Within RPBE, iridium at the Σ13 (510)[001] symmetric tilt boundary of body-centered cubic Mo (one segregated atom for every 0.76 nm² of boundary) (remark: the same calculation in r2SCAN missed its lab check) is found to have an E_seg at the most favorable segregation site, relative to a substitutional site in bulk Mo (negative if bound) of -0.94 eV.

Within r2SCAN+rVV10 on rescaled PBEsol geometries, cleavage along a (100) plane doped with As at Fe sites in Fe [Im3̄m] (1 As per 4 primitive in-plane unit cells (planar density 3.22 × 10¹⁴ cm⁻²), electrically neutral cell, fracture plane between layers initially 1.39 Å apart) (remark: not checked against measurements) is found to have an ideal work of separation to form two relaxed surfaces of 4.76 J/m2.

the reaction AlH3(N(CH3)3)* → AlH2(N(CH3)3)* + H* on Al-terminated Al3Ta(110) precovered with 3.6 N(CH3)2 per nm² (simulation cell of 1.4 nm² in the surface plane) was studied in RPBE//rev-vdW-DF2 (remark: the layer rearranges into a higher form than its reference, and a lower one may exist; only an estimate, as no saddle converged; it binds differently on the clean surface; the clean surface's value is doubtful), where its transition-state energy relative to that on the clean surface, both referenced to the gas phase equals 1.51 eV.

the HCl + ZrF₃(NH₂) reaction yielding NH₃ + ZrF₃Cl in water (1 M undissociated species in pure water, implicit solvent only) was studied in DLPNO-CCSD(T)/CBS//B3LYP-D4 plus ωB97M-V/SMD solvation (remark: checked against only a few measurements), where its Gibbs free energy of reaction at 25 °C equals -89.5 kJ/mol.

An O atom (bonded to 2 In and 1 Ga; 3.30 Å from the defect) at an O vacancy holding one H (charge -1; as H on metal; the missing O was bonded to 3 In and 1 Ga; nearest metals Ga at 2.0 Å, In at 2.3 Å, In at 2.3 Å, In at 2.4 Å and Ga at 2.8 Å) in non-crystalline In–Ga–Zn oxide with [In]:[Ga]:[Zn] = 2:3:1 was studied in r²SCAN (remark: such values missed their lab check; a learned potential made the glass; it may ionize in a larger cell; metals trap two of the electrons, and in HSE06 such forms are almost never as stable as charge +1; includes a lasting rearrangement of the glass), where its C_Q (e²qQ/h) of ¹⁷O equals 5.28 MHz and its asymmetry parameter of the nuclear quadrupole interaction equals 0.23.

the reaction Si2H6* → 2 SiH3* on Si-terminated tetragonal MoSi2(112) precovered with 1.8 C6H6 per nm² (1.65 nm² cell) was studied in optB88-vdW//rev-vdW-DF2 (remark: the same calculation in rev-vdW-DF2 missed its lab check on clean surfaces' barriers; an adsorbed state may be short-lived), where its activation barrier for the back reaction starting from separately adsorbed products equals 1.84 eV.

Li/Zr co-doped rocksalt GaN with 12.5% Li and 25% Zr on the cation sites (zero stress, one Ga₃₀Zr₁₂Li₆N₄₈ special quasirandom structure (SQS)) was studied in PBEsol (remark: not checked against measurements), where its a lattice parameter equals 4.403 Å.

Cleavage on the (0001) plane of ZnS [P63mc] (wurtzite structure, cut between atomic planes 2.34 Å apart, with Zn outermost on one side and S on the other) was studied in r²SCAN, where its unrelaxed E_sep (opening δ = 1.05 Å) equals 1.486 J/m2, its unrelaxed E_sep (opening δ = 1.4 Å) equals 1.960 J/m2, its unrelaxed E_sep (opening δ = 1.9 Å) equals 2.445 J/m2, its unrelaxed E_sep (opening δ = 2.6 Å) equals 2.801 J/m2 and its unrelaxed E_sep (opening δ = 3.6 Å) equals 3.011 J/m2.

the gas-phase dissociative ionization e⁻ + VEt3(OH) → VEt3 + OH⁺ + 2 e⁻ was studied in ωB97M-V//ωB97X-D3(BJ) (remark: not checked against measurements), where its thermochemical threshold at 0 K equals 17.23 eV.

Within DD-RSH-CAM, Sr on Si's site in Si2CN4 [Aea2] is found to have a (+4/+2) charge transition level above the VBM of 1.22 eV, a (+4/+2) charge transition level below the CBM of 6.24 eV, a (+2/0) charge transition level above the VBM of 1.64 eV, a (+2/0) charge transition level below the CBM of 5.82 eV, an acceptor ionization energy (0/−1) of 2.14 eV and a (0/−1) charge transition level below the CBM of 5.32 eV.

Within TASK on r2SCAN geometries, Zn₂SnO₄ (P₄₁₂₂) with Ce at 6.25% of the Sn positions and a dopant density of 7.7×10^20 cm^-3 (neutral dopants in a periodic supercell, undoped r2SCAN lattice parameters, without SOC) (remark: not checked against measurements) is found to have a calculated mean energy of the lowest Ce f level in the gap (above the valence band edge) of 2.43 eV, a calculated bottom of the lowest Ce f level in the gap (above the valence band edge) of 2.43 eV, a calculated top of the lowest Ce f level in the gap (above the valence band edge) of 2.43 eV, a filling of the lowest Ce f level in the gap of 0.0 % and a share on Ce of the lowest Ce f level in the gap of 100 %.

Within r2SCAN+rVV10, planar-constrained hexagonal h-ZnO doped with Sc on 8.33% of cation sites and charge-balanced by 4.17% cation vacancies (zero stress, one Zn₄₂Sc₄O₄₈ special quasirandom structure (SQS)) is found to have a V/N_cation of 22.66 Å^3 and a lattice constant ratio (c/a) of 1.302.

Ge on Si's site next to S on C's site in 4H-SiC [P63mc] (on the hexagonal site of C and the hexagonal site of Si, net spin 1 μB at charge +1 and 0 μB at charge 0) was studied in DD-r2SCAN (remark: the pair isn't bound at some charges; such values missed their lab check), where its reorganization energy in charge state +1, from the optimized geometry of charge state 0 equals 0.61 eV, its Huang–Rhys factor in charge state +1, starting from the geometry of charge state 0 equals 11, its effective phonon energy at charge +1, +1/0 configuration coordinate equals 53 meV, its reorganization energy in charge state 0, from the optimized geometry of charge state +1 equals 0.40 eV, its Huang–Rhys factor in charge state 0, starting from the geometry of charge state +1 equals 6.6 and its effective phonon energy at charge 0, +1/0 configuration coordinate equals 53 meV.

Pr:HfO₂ in the non-polar Pbcn phase, with Pr on 12.5% of cation sites and compensating V_O on 3.12% of O sites (zero stress, one Hf₂₈Pr₄O₆₂ special quasirandom structure (SQS)) was studied in r²SCAN (remark: not checked against measurements), where its shortest lattice parameter of the pseudocubic cell equals 5.034 Å, its median of the three pseudocubic lattice parameters equals 5.224 Å and its largest of the three pseudocubic cell lengths equals 5.631 Å.

The Ge–Si complex (Ge_La–Si_La) in hexagonal La₂O₃ [P3̄m1] (charge -1, spin 1/2, about C1 symmetry, nucleus: O with 1 Ge at 1.91 Å and 3 La at 2.42 to 2.50 Å, 1.91 Å from the atom with the most spin) was studied in HSE06 (remark: this charge is never the stable one), where its ¹⁷O isotropic hyperfine coupling constant equals -4.52 MHz, its anisotropic part b of the ¹⁷O hyperfine interaction (A∥ = a_iso + 2b) equals -7.63 MHz, its nuclear quadrupole coupling constant of ¹⁷O equals -3.06 MHz, its nuclear quadrupole coupling asymmetry η equals 0.23, its Voronoi spin population of the atom equals 0.057 electrons and its s-projected spin magnetization within the atom's PAW sphere equals 0.001 electrons.

Within transition-state theory on rev-vdW-DF2//r2SCAN+rVV10, the reaction Si-H* + SbCl3 → Si-SbCl2* + HCl (ligand exchange on a hydrogen-ended surface) on H-passivated Si(100)-(2×1), each dimer atom bonded to one H (1.18 nm² slab cell) (remark: not checked against measurements; a lower path may exist) is found to have a base-10 logarithm of the per-site rate (s⁻¹, per free site) of barrier crossing from the gas at 1 Torr and 100 °C of -15.9, a base-10 logarithm of the per-site rate (s⁻¹, per free site) of barrier crossing from the gas at 1 Torr and 200 °C of -12.2, a base-10 logarithm of the per-site rate (s⁻¹, per free site) of barrier crossing from the gas at 1 Torr and 300 °C of -9.7, a base-10 logarithm of the per-site rate (s⁻¹, per free site) of barrier crossing from the gas at 1 Torr and 400 °C of -8.0, a base-10 logarithm of the rate constant (s⁻¹) at 100 °C, with the adsorbed state as the initial state of -8.8 and a base-10 logarithm of the rate constant (s⁻¹) at 200 °C, with the adsorbed state as the initial state of -4.2.

A surface Ge atom (bonded to H and 2 Ge, and to In of the adsorbate; 0.1 Å above the adsorbate-free surface's top heavy atom) beside reacted InCl3 (inserted into a surface Ge-Si bond) on Si₀.₅Ge₀.₅(100)(2×1) surface with one hydrogen atom bonded to each end of every dimer (coverage = 0.82/nm2) was studied in PBEsol ΔSCF on r2SCAN+rVV10 geometries (remark: its lab check passed, but had no case like this; one random arrangement of the alloy; a 3p hole stands in for the 3d one; other products may be lower), where its Ge 3d5/2 binding energy (referenced to the vacuum level of the adsorbate-free surface, calibrated to one measured line) equals 33.83 eV and its Ge 3d5/2 relative binding energy (substrate line set to zero) equals 0.15 eV.

Within HSE06-D3(BJ) on r2SCAN+rVV10 geometries, a bilayer of GaSe-type Ga2SSe (Se-Ga-Ga-S from the bottom) on GaS in AbbA AccA stacking (sites labeled bottom to top, uppercase for anions and lowercase for cations, strained to the same lattice parameter) (remark: not checked against measurements) is found to have a potential step (top vacuum minus bottom vacuum) of -233.0 mV.

An O atom (bonded to 4 Zn; 2.97 Å from the defect) at an O vacancy (charge +2; the missing O was bonded to 1 Ga and 2 Zn; nearest metals Ga at 1.8 Å, Zn at 2.1 Å, Zn at 2.5 Å, Zn at 3.2 Å and Zn at 3.6 Å) in amorphous GaZnO_x (Ga/Zn = 1/5) was studied in r²SCAN (remark: such values missed their lab check; a learned potential made the glass), where its C_Q (e²qQ/h) of ¹⁷O equals 3.67 MHz and its asymmetry parameter of the nuclear quadrupole interaction equals 0.62.

Within ωB97M-V//ωB97X-D3(BJ), the gas-phase dissociation Hf(OMe)4(SMe2)⁻ (in loosely held pieces) → Hf(OMe)4⁻ + Me2S (remark: not checked against measurements) is found to have an energy of dissociation at 0 K of 1.26 eV.

Within RPBE//r2SCAN+rVV10, the reaction O-H* + O-Mg(OH)* → (O)2Mg* + H2O (condensation; following O-H* + MgCp2 → O-Mg(C5H5)* + CpH and then O-Mg(C5H5)* + H2O → O-Mg(OH)* + CpH; the grafted Mg is bonded to one O and two OH of the surface) on (0001) surface of α-Al₂O₃, hydroxylated with 15.3 bridging OH per nm² (periodic cell with a 1.37 nm² cross section) (remark: not checked against measurements) is found to have an activation energy E_a of 0.37 eV, a reverse activation energy relative to the adsorbed products of 0.03 eV and an overall kinetic barrier (largest E_later − E_earlier over all pairs of states, counting desorption) of 1.06 eV.

Within transition-state theory on rev-vdW-DF2//r2SCAN+rVV10, the reaction Ga(C2H5)3(g) → Ga(C2H5)2* + C2H5* (dissociative adsorption; Ga(C2H5)2 goes to the N atom and C2H5 to the In atom) at two bonded surface atoms (bare In and bare N) on clean InN(112̄0) surface (1.40 nm² slab cell) (remark: r2SCAN+rVV10 missed its lab check on barriers) is found to have a base-10 logarithm of the rate constant (s⁻¹) at 400 °C, with the adsorbed state as the initial state of 10.9, a base-10 logarithm of the rate constant (s⁻¹) at 550 °C, with the adsorbed state as the initial state of 11.3 and a base-10 logarithm of the rate constant (s⁻¹) at 700 °C, with the adsorbed state as the initial state of 11.5.

the gas-phase ligand exchange Hf(N(CH3)2)3Cp + AlH3 → HfH(N(CH3)2)3 + AlH2Cp was studied in transition-state theory with Eckart tunneling on PW6B95-D3(BJ)//ωB97X-D3(BJ) (remark: not checked against measurements; in ωB97M-V at 300 °C it's limited by the products' separation, so only an upper bound; overstated, as the saddle lies below the reactants; the pair may be trapped as a complex), where its log10 of the high-pressure-limit rate constant (cm³ molecule⁻¹ s⁻¹) at 100 °C equals -19.1, its log10 of the high-pressure-limit rate constant (cm³ molecule⁻¹ s⁻¹) at 200 °C equals -16.6, its log10 of the high-pressure-limit rate constant (cm³ molecule⁻¹ s⁻¹) at 300 °C equals -15.0 and its log10 of the high-pressure-limit rate constant (cm³ molecule⁻¹ s⁻¹) at 400 °C equals -13.9.

the aqueous equilibrium [Sr(HSO4)(H2O)7]⁺ ⇌ [Sr(SO4)(H2O)7] + H⁺ (ligand, in any protonation state: sulfate) was studied in LC-ωPBE-D3(BJ)/SMD//B3LYP-D4 with no outer waters and a literature proton hydration energy (remark: the same calculation in ωB97M-V/SMD missed its lab check; the method's mean absolute error on like measurements is 4.1 log units), where its pK_a at 25 °C equals 3.0.